{"compound": "amorphous indium gallium zinc oxide with an atomic ratio of In:Ga:Zn = 5:1:6", "system": "nearest metal to an H on metal at interstitial H (charge -1)", "method": "LAK ΔSCF on r2SCAN geometries", "remark": "not checked against measurements; a learned potential made the glass; without the cell's charged background, about 0.2 eV higher per unit of positive charge; some sites include a lasting rearrangement of the glass; most sites probably have a lower form", "In 3d binding energy minus its mean value in the defect-free film (averaged over 6 In sites) [eV]": -0.11, "ΔE_B(In 3d) relative to the In average in the defect-free film (minimum of 6 In sites) [eV]": -0.54, "In 3d chemical shift with respect to the average In 3d binding energy in the defect-free film, highest of 6 sites where that atom is indium [eV]": 0.17, "Zn 2p binding energy minus its mean value in the defect-free film (averaged over 9 Zn sites) [eV]": 0.04, "ΔE_B(Zn 2p) relative to the Zn average in the defect-free film (minimum of 9 Zn sites) [eV]": -0.21, "Zn 2p chemical shift with respect to the average Zn 2p binding energy in the defect-free film, highest of 9 sites where that atom is zinc [eV]": 0.21}
{"compound": "bare Ru(0001)", "system": "reaction RuO4 → RuO3* + O* at a full inhibitor layer of 2,2,6,6-tetramethyl-3,5-heptanedione (enol) (bound by Hthd → C11H19O2* + ½ H2; 1.9 per nm²), 1.57 nm² cell", "method": "r2SCAN+rVV10", "remark": "not checked against measurements; from a constrained structure, not a true saddle; the inhibitors move aside, over an unknown barrier; the top may be a constrained point on the way into the layer", "transition-state level, with the zero of energy at the separated reactants [eV]": -0.97, "ΔE_TS, inhibited minus uninhibited surface, each at its best site [eV]": 4.30}
{"compound": "amorphous SiO2 with 4.1×10¹⁴ OH/cm²", "system": "tetrakis(ethylmethylamido)hafnium adsorbed on a full inhibitor layer of bis(dimethylamino)dimethylsilane (bound by SiMe2(NMe2)2 + H* → SiC4H12N* + C2H7N; 2.1 per nm²), slab cell with a surface area of 1.45 nm²", "method": "transition-state theory on ωB97M-V//r2SCAN+rVV10", "remark": "not checked against measurements; one patch of a glass that a learned potential made; the slab has a lower form; with estimated vibrations", "log10 of the molecular desorption rate constant in s⁻¹ at 150 °C": 11.1, "log10 of the molecular desorption rate constant in s⁻¹ at 250 °C": 12.9}
{"compound": "cleavage of hydrogen from surface-bound H2O, with OH and H both staying adsorbed, on RuAl(100) terminated by aluminum", "method": "RPBE//rev-vdW-DF2", "forward barrier E_a,fwd, referenced to the adsorbed reactant [eV]": 0.46, "E_a,app (from the gas-phase reactant) [eV]": 0.17}
{"compound": "cubic yttrium sesquioxide", "system": "pair made of an interstitial H atom and an interstitial H atom, charge 0, atom: Y with 6 O at 2.23 to 2.36 Å and 1 H at 2.36 Å, 2.4 Å from the defect", "method": "HSE06 ΔSCF on r2SCAN geometries", "remark": "such values missed their lab check, which had only other elements", "Y 3d binding energy shift with respect to the corresponding site in the pristine bulk [eV]": 0.14, "Y 3d core-level shift with respect to the site-averaged pristine bulk value [eV]": 0.11}
{"compound": "displacement of 2 H2O from [Cu(H2O)6]²⁺(aq) by C5H7O2⁻(aq) to form [Cu(C5H7O2)(H2O)4]⁺(aq)", "system": "ligand, in any protonation state: acetylacetonate", "method": "PBE0-D3(BJ)/SMD//B3LYP-D4 with 12 explicit outer waters", "remark": "the same calculation in ωB97M-V/SMD missed its lab check; the method's mean absolute error on like measurements is 2.2 log units", "log10 of the stability constant at 25 °C": 12.9}
{"compound": "hydrogen-terminated silicon (100)-(2×1) with one hydrogen atom at each end of every dimer", "system": "band of the symmetric C-H stretch of CH2 bonded to C and N (one mode per cell) at the reacting site after the step Si-H* + Hf(NEtMe)4 → Si-Hf(NEtMe)3* + HNEtMe, A_cell = 1.2 nm²", "method": "DFT (PBEsol)", "remark": "the product may have lower forms", "average length of the stretching bonds [Å]": 1.121}
{"compound": "an adlayer of CO on Mo(321)", "system": "1.11 nm² cell", "method": "r2SCAN+rVV10//rev-vdW-DF2", "remark": "the surface itself rearranges; at best metastable in rev-vdW-DF2; a forced packing, past saturation; may be far too high, as forms that rebuild the surface were set aside", "mean adsorption energy (per adsorbate, negative for favorable adsorption) at a surface density of 19.8 nm⁻² [eV]": -1.12}
{"compound": "amorphous indium gallium zinc oxide with an atomic ratio of In:Ga:Zn = 1:1:2", "system": "O atom (bonded to 1 In, 1 Ga and 2 Zn; 2.43 Å from the defect) at an O vacancy (charge +2; the missing O was bonded to 2 In and 2 Zn; nearest metals In at 2.0 Å, Zn at 2.4 Å, In at 2.5 Å, Zn at 3.2 Å and Zn at 3.3 Å)", "method": "HSE06 on r2SCAN geometries", "remark": "such values missed their lab check; a learned potential made the glass; includes a lasting rearrangement of the glass", "oxygen-17 quadrupolar coupling C_Q [MHz]": -3.13}
{"compound": "hexagonal gallium mononitride", "system": "interstitial Pd atom, in the lowest-energy configuration along its migration path", "method": "r2SCAN meta-GGA", "remark": "not checked against measurements", "relaxation volume of the defect with charge 0 [Å³]": 20.9}
{"compound": "polar orthorhombic HfO2 (S.G. 29, Pca21), 3.12% O site vacancies, uncompensated", "system": "shift-across path via Pbcm (O crosses the cation planes), homogeneous reversal, Hf32O62 cell, zero stress", "method": "r2SCAN+rVV10", "remark": "not checked against measurements", "barrier height for polarization switching [meV per formula unit]": 146.4, "ΔE between final and initial polarization states, E_final − E_initial, with dopants kept on their original sites [meV per formula unit]": 0.0, "P_s along c (ΔP/2) [μC/cm2]": 66.9}
{"compound": "amorphous indium gallium zinc oxide with an atomic ratio of In:Ga:Zn = 3:1:1", "system": "O atom (bonded to 3 In and 1 Ga; to 2 In and 1 Ga without the defect; 3.22 Å from the defect) at an O vacancy (charge 0; the missing O was bonded to 3 In and 1 Ga; nearest metals In at 1.7 Å, Ga at 1.7 Å, In at 2.6 Å, In at 2.8 Å and In at 3.5 Å)", "method": "LAK on r2SCAN geometries", "remark": "such values missed their lab check; a learned potential made the glass", "oxygen-17 quadrupolar coupling C_Q [MHz]": -2.91}
{"compound": "GaAs (F-43m) at 6.25% Mg occupancy of the Ga site (1.4×10²¹ Mg atoms per cm³)", "system": "neutral dopants in a periodic supercell, undoped r2SCAN lattice parameters, without SOC", "method": "TASK on r2SCAN geometries", "remark": "the same calculation in HSE06 missed its lab check", "calculated host band gap change from the same number of free holes alone (jellium countercharge, no dopant atoms) [eV]": 0.013, "blue shift of the absorption edge of the undoped host at the same hole concentration in jellium [eV]": 0.648, "Drude effective mass of the pure host with as many valence-band holes on a homogeneous negative background [m_e]": 0.429, "unscreened Drude plasma frequency of the pure host with equivalent jellium-compensated hole doping [eV]": 2.10}
{"compound": "gaseous Mo(PhEt)(CO)3⁻", "system": "doublet, anion of: tricarbonyl(ethylbenzene)molybdenum", "method": "ωB97X-D3(BJ)", "Mo Hirshfeld charge [e]": 0.28, "Hirshfeld charge on the ethylbenzene ligand [e]": -0.46, "minimum Hirshfeld charge on a single CO ligand [e]": -0.28, "most positive Hirshfeld charge on a single CO ligand [e]": -0.26, "Hirshfeld spin population ρ_spin(Mo)": 0.07, "Hirshfeld spin population on the ethylbenzene ligand": 0.86}
{"compound": "zinc blende Si0.5Ge0.5", "space_group": "F-43m", "system": "interstitial Fe atom, an ordered alloy, charge +1, spin 3/2, about C3v symmetry, nucleus: Si with 4 Ge at 2.40 Å, 4.58 Å from the atom with the most spin, mean of 6 alike", "method": "PBEsol on HSE06 geometries", "remark": "the isotropic part lacks core polarization", "²⁹Si a_iso [MHz]": -1.74, "anisotropic ²⁹Si hyperfine constant b (A∥ = a + 2b) [MHz]": -0.37}
{"compound": "Ta on Mo's site beside a vacancy of S in free-standing monolayer 2H-MoS2", "method": "r2SCAN+rVV10", "remark": "not checked against measurements", "binding energy E_b (positive = bound) for neutral pair from neutral constituents [eV]": 0.13}
{"compound": "SiHF2* → SiHF* + F* on the Si-terminated tetragonal WSi2(112) surface", "method": "r2SCAN+rVV10//rev-vdW-DF2", "remark": "not checked against measurements; the surface itself rearranges", "Δ_rE for separately adsorbed species [eV]": -0.34}
{"compound": "m-ZrO2(-111) hydroxylated with 4.5 bridging OH nm⁻²", "system": "reaction C6H11O* + H2O → C6H12O + OH* at a full inhibitor layer of 3-hexyne (bound by hexyne + H* → C6H11*; 3.0 per nm²), surface cell area 1.33 nm², p = 10 Pa", "method": "transition-state theory on r2SCAN+rVV10", "remark": "this method missed its lab check on layers' densities and losses; the top comes before the co-reactant splits", "log10(net TOF / s⁻¹) at 150 °C, without competing reactions": -5.3, "log10(net TOF / s⁻¹) at 250 °C, without competing reactions": -2.9, "log10(net TOF / s⁻¹) at 350 °C, without competing reactions": -2.3, "log10(net TOF / s⁻¹) at 450 °C, without competing reactions": -1.9}
{"compound": "complex formation equilibrium NH2OH + [Pt(H2O)4]²⁺ ⇌ [Pt(NH2OH)(H2O)3]²⁺ + H2O in aqueous medium", "system": "ligand, in any protonation state: hydroxylamine", "method": "r2SCAN-D4/SMD//B3LYP-D4 with no outer waters", "remark": "the same calculation in ωB97M-V/SMD missed its lab check; the method's mean absolute error on like measurements is 8.8 log units", "log10 of the stability constant at 25 °C": 15.5}
{"compound": "low-density amorphous structure of InGaZnO4 at 4.75 grams per cubic centimetre", "system": "O atom (bonded to 1 In and 2 Ga; 3.47 Å from the defect) at interstitial H (charge -1; as a hydroxyl; nearest metals Ga at 2.3 Å, Zn at 2.5 Å, Ga at 2.7 Å, Ga at 2.8 Å and Zn at 3.0 Å)", "method": "r2SCAN meta-GGA", "remark": "such values missed their lab check; a learned potential made the glass; it may ionize in a larger cell; metals trap two of the electrons, and in HSE06 such forms are almost never as stable as charge +1; includes a lasting rearrangement of the glass", "oxygen-17 quadrupolar coupling C_Q [MHz]": 5.31, "electric field gradient asymmetry parameter": 0.41}
{"compound": "Zn–O scission by HF2⁻(aq) in a cluster model of In, Ga, Zn or Sn oxide such as IGZO or ITO (Zn(OH)(H2O)2–OZn(OH)(H2O)2)", "system": "microsolvated by 3 extra waters, 1 mol/L etchant, metal binds the entering ligand first", "method": "ωB97M-V/C-PCM//B3LYP-D4", "remark": "this method missed its lab check; includes the metal's uptake of water; the metal may hold too few waters; forms with a further bridge, which can be much lower, were left out", "reactant-complex free energy at 25 °C, referenced to the free reactants [kJ/mol]": -34.0, "ΔG_TS1 relative to the sum of the isolated reactants (Zn–F bond making, T = 25 °C) [kJ/mol]": -23.3, "G_rel of the intermediate after coordination of a new non-water ligand to the metal and before bond cleavage (25 °C, reference: separated reactants) [kJ/mol]": -42.0, "Gibbs energy of the second transition state relative to the separated reactants (Zn-O forms and Zn-O breaks, 25 °C) [kJ/mol]": -5.2, "free energy of the product complex with respect to the isolated reactants at 25 °C [kJ/mol]": -30.7}
{"compound": "isolated neutral Zn–Mo atom pair", "system": "lowest-energy electronic solution found, vs. two non-interacting atoms", "method": "scalar-relativistic ωB97M-V", "remark": "not checked against measurements", "pair interaction energy at an interatomic distance of 0.3 Å [eV]": 8049.6, "pair interaction energy at an interatomic distance of 0.35 Å [eV]": 5420.0, "pair interaction energy at an interatomic distance of 0.4 Å [eV]": 3753.7, "pair interaction energy at an interatomic distance of 0.45 Å [eV]": 2679.1, "pair interaction energy at an interatomic distance of 0.5 Å [eV]": 1973.3, "pair interaction energy at an interatomic distance of 0.6 Å [eV]": 1057.8}
{"compound": "ZB gallium monoarsenide", "system": "Ti-on-Ga substitution, minimum-energy configuration at every charge state", "method": "HSE06 hybrid DFT", "remark": "a charge isn't stable at this strain", "formation energy relative to the unstrained crystal at +2% biaxial strain in the (001) plane, most stable orientation, defect charge -1, Fermi energy at the valence band edge [meV]": -235}
{"compound": "regular Al-Sn bond near the interface of amorphous Al2O3 on SnO(001)", "system": "0.7 Å into the SnO from interface 1, total charge 0, reaction: Al-Sn + H2O → Al-OH + H-Sn", "method": "HISS", "remark": "one path at one site in one model; an end point may not be fully relaxed; the reactants have a lower arrangement; not checked against measurements", "forward barrier height [eV]": 2.15, "energy change of the reaction (products minus reactants) [eV]": 0.53}